DFT results

| Formula | System | Theory | Remark | Trap energy ET − EV for the +1/0 transition, with EV of 4H-SiC [eV] |
|---|---|---|---|---|
| O vacancy near where SiO₂ meets the (112̄0) face of 4H-SiC | 3.9 Å into the amorphous SiO2 from interface 1, at a site bonded to 2 Si | HISS | one site in one model; one charge is only metastable; the same calculation in HSE06 missed its lab check | -1.13 |